DFT results

Pd substituting for one Al atom at a depth of 5.8 Å in Al-terminated RuAl(100) by RPBE on rescaled rev-vdW-DF2 geometries (remark: the same calculation in rev-vdW-DF2 missed its lab check on pure metals) -> substitution energy E_sub (Pd on the Al site, elemental solid reference states) 2.26 eV
Cu substituting for one Ni atom at a depth of 2.1 Å in Al/Ni-terminated NiAl(110) by RPBE on rescaled rev-vdW-DF2 geometries (remark: the same calculation in rev-vdW-DF2 missed its lab check on pure metals) -> E_sub (Cu from Cu(s), Ni to FM Ni(s)) 0.75 eV, solute segregation energy (zero at the corresponding site 4.2 Å deep, negative where this site is more stable) -0.07 eV
single N-for-Ni substitution 3.8 Å under the terminating Si plane of NiSi2(111), N does not stay on-site when relaxed by r2SCAN+rVV10 on rescaled rev-vdW-DF2 geometries (remark: the same calculation in rev-vdW-DF2 missed its lab check on pure metals; a whole plane shifted sideways, so it may depend on the slab's size) -> N_Ni defect formation energy with chemical potentials from gas-phase NH3 minus 3/2 H2 for N and the ferromagnetic elemental solid for Ni 3.64 eV
O in place of one Si atom 3.1 Å below the Si-terminated PtSi(011) surface, axes b < a < c, O relaxes off the site by RPBE on rescaled rev-vdW-DF2 geometries (remark: the same calculation in rev-vdW-DF2 missed its lab check on pure metals; a whole plane shifted sideways, so it may depend on the slab's size) -> substitutional formation energy E_f (μ_O from gaseous H2O minus H2, μ_Si from bulk solid Si) 2.40 eV, solute segregation energy (zero at the corresponding site 5.1 Å deep, negative where this site is more stable) -0.72 eV
Cu_Mo in MoSi2(110) (tetragonal, Mo/Si termination, site depth 0.1 Å) by BEEF-vdW on rescaled rev-vdW-DF2 geometries (remark: the same calculation in rev-vdW-DF2 missed its lab check on pure metals) -> substitution energy E_sub (Cu on the Mo site, elemental solid reference states) 0.51 eV, solute segregation energy (zero at the corresponding site 4.6 Å deep, negative where this site is more stable) -2.72 eV
Pt substituting for one Ru atom in the first layer of the Ru(0001) surface by rev-vdW-DF2 (remark: this method missed its lab check on pure metals) -> substitution energy E_sub (Pt on the Ru site, elemental solid reference states) -0.65 eV, solute segregation energy (zero at the corresponding site 4.2 Å deep, negative where this site is more stable) -0.58 eV
Co_Ir in the first atomic plane of stepped Ir(211) by BEEF-vdW on rescaled rev-vdW-DF2 geometries (remark: the same calculation in rev-vdW-DF2 missed its lab check on pure metals) -> substitution energy E_sub (Co from FM bulk Co, Ir to bulk Ir) -0.11 eV, solute segregation energy (zero at the corresponding site 4.6 Å deep, negative where this site is more stable) -0.27 eV
one phosphorus atom incorporated on the titanium sublattice of C54-type TiSi2 at 1.8 Å below the silicon-terminated (111) face, off-site relaxation of P, indices for a cell with a < b < c by rev-vdW-DF2 (remark: this method missed its lab check on pure metals; the clean surface is partly reconstructed; metastable, as the impurity lies lower away from the site) -> formation energy of substitutional P at the Ti site relative to PH3(g) − 3/2 H2(g) and Ti(s) 2.80 eV, solute segregation energy (zero at the corresponding site 4.7 Å deep, negative where this site is more stable) -0.78 eV
Ge in place of one Al atom 5.5 Å below the Al-terminated γ-TiAl(110) surface, indices of the four-atom cell by r2SCAN+rVV10 on rescaled rev-vdW-DF2 geometries (remark: the same calculation in rev-vdW-DF2 missed its lab check on pure metals; the slab may have a lower magnetic state) -> substitution energy E_sub (Ge on the Al site, elemental solid reference states) -0.30 eV
single magnesium solute atom on a substitutional site 1.9 Å below the (100) surface of palladium by RPBE on rescaled rev-vdW-DF2 geometries (remark: the same calculation in rev-vdW-DF2 missed its lab check on pure metals) -> substitution energy E_sub (Mg on the Pd site, elemental solid reference states) -2.22 eV, solute segregation energy (zero at the corresponding site 3.9 Å deep, negative where this site is more stable) -0.10 eV
Mg substituting for one Sc atom at a depth of 0.2 Å in Al/Sc-terminated Al3Sc(111) by BEEF-vdW on rescaled rev-vdW-DF2 geometries (remark: the same calculation in rev-vdW-DF2 missed its lab check on pure metals) -> substitution energy E_sub (Mg on the Sc site, elemental solid reference states) 1.37 eV, solute segregation energy (zero at the corresponding site 4.9 Å deep, negative where this site is more stable) -0.78 eV
Rh substituting for one Si atom at a depth of 1.5 Å in Si-terminated CoSi2(111) by rev-vdW-DF2 (remark: this method missed its lab check on pure metals; the thin clean slab is slightly more stable with its upper planes slid) -> substitution energy E_sub (Rh on the Si site, elemental solid reference states) 0.57 eV, solute segregation energy (zero at the corresponding site 6.1 Å deep, negative where this site is more stable) 0.30 eV
Ru in place of one Cu atom 4.1 Å below the Cu(111) surface by rev-vdW-DF2 (remark: this method missed its lab check on pure metals) -> substitution energy E_sub (Ru on the Cu site, elemental solid reference states) 0.98 eV
Ge in place of one Si atom 2.5 Å below the Ni/Si-terminated NiSi(111) surface, axes b < a < c by r2SCAN+rVV10 on rescaled rev-vdW-DF2 geometries (remark: the same calculation in rev-vdW-DF2 missed its lab check on pure metals) -> substitution energy E_sub (Ge on the Si site, elemental solid reference states) 0.51 eV, solute segregation energy (zero at the corresponding site 4.9 Å deep, negative where this site is more stable) 0.05 eV
single Ti-for-Nb substitution 1.2 Å under the terminating Si plane of NbSi2(10-12) by rev-vdW-DF2 (remark: this method missed its lab check on pure metals) -> substitution energy E_sub (Ti on the Nb site, elemental solid reference states) -0.14 eV, solute segregation energy (zero at the corresponding site 4.1 Å deep, negative where this site is more stable) -0.18 eV
Al/Co-terminated CoAl(110) with one Al atom 4.1 Å below the surface replaced by Pt by r2SCAN+rVV10 on rescaled rev-vdW-DF2 geometries (remark: the same calculation in rev-vdW-DF2 missed its lab check on pure metals; the slab may have a lower magnetic state; run without spin, though it may be magnetic) -> substitution energy E_sub (Pt on the Al site, elemental solid reference states) 2.23 eV
Co/Si-terminated CoSi(100) with one Co atom 4.3 Å below the surface replaced by O, O does not stay on-site when relaxed by BEEF-vdW on rescaled rev-vdW-DF2 geometries (remark: the same calculation in rev-vdW-DF2 missed its lab check on pure metals; the clean slab may be magnetic) -> formation energy of substitutional O from gaseous H2O, yielding H2 gas and ferromagnetic bulk Co 3.25 eV
P in place of one Ta atom 3.7 Å below the N-terminated ε-TaN(10-11) surface by r2SCAN+rVV10 on rescaled rev-vdW-DF2 geometries (remark: the same calculation in rev-vdW-DF2 missed its lab check on pure metals; metastable, as a structure with a displaced host atom lies lower) -> formation energy of substitutional P at the Ta site relative to PH3(g) − 3/2 H2(g) and Ta(s) 5.87 eV
Ni-terminated δ-Ni2Si(100) with As substituted for one first-layer Ni atom, axis convention b < a < c by rev-vdW-DF2 (remark: this method missed its lab check on pure metals; the clean slab may be magnetic; metastable, as the impurity lies lower away from the site) -> As_Ni defect formation energy with chemical potentials from gas-phase AsH3 minus 3/2 H2 for As and the ferromagnetic elemental solid for Ni -1.05 eV
single Sb-for-Mo substitution 1.5 Å under the terminating Si plane of Mo3Si(110), Sb does not stay on-site when relaxed by r2SCAN+rVV10 on rescaled rev-vdW-DF2 geometries (remark: the same calculation in rev-vdW-DF2 missed its lab check on pure metals) -> formation energy of substitutional Sb at the Mo site relative to SbH3(g) − 3/2 H2(g) and Mo(s) -0.35 eV, solute segregation energy (zero at the corresponding site 4.1 Å deep, negative where this site is more stable) -2.17 eV
Mo substituting for one Rh atom in the first layer of the Rh(110) surface by rev-vdW-DF2 (remark: this method missed its lab check on pure metals) -> substitution energy E_sub (Mo on the Rh site, elemental solid reference states) -0.55 eV, solute segregation energy (zero at the corresponding site 5.2 Å deep, negative where this site is more stable) 0.47 eV
Mg in place of one Ta atom 4.6 Å below the Ta(110) surface by rev-vdW-DF2 (remark: this method missed its lab check on pure metals) -> substitution energy E_sub (Mg on the Ta site, elemental solid reference states) 1.07 eV
Ta on Mo's site in amorphous MoN, mean over sites by r2SCAN (remark: not checked against measurements; a learned potential made the glass) -> site-substitution energy against elemental bulk Ta and Mo -1.18 eV
C substituting for one Si atom at a depth of 1.9 Å in Si-terminated TaSi2(10-12), C does not stay on-site when relaxed by BEEF-vdW on rescaled rev-vdW-DF2 geometries (remark: the same calculation in rev-vdW-DF2 missed its lab check on pure metals) -> energy cost of replacing one silicon atom by carbon, relative to gaseous CH4 less 2 H2 and to solid silicon 3.26 eV, solute segregation energy (zero at the corresponding site 4.2 Å deep, negative where this site is more stable) -1.05 eV